First-principles data

With DFT (r2SCAN), we obtain for Mg2ZrO4 (space group #12) a highest polar longitudinal frequency of 750 cm-1.